Simulation summary

Q: What does DD-RSH-CAM give for K replacing Nb in B-niobia (remark: a further charge may be stable)?
A: The highest stable charge q is 4 e and the lower limit of the stable charge states is -4 e.

Task: estimate the DD-RSH-CAM result for interstitial Mg in luzonite Ga3AlAs4 (P-43m) (an ordered alloy) (remark: a further charge may be stable; a lower state may be missing; this method missed its lab check).
Answer: highest stable charge q 2 e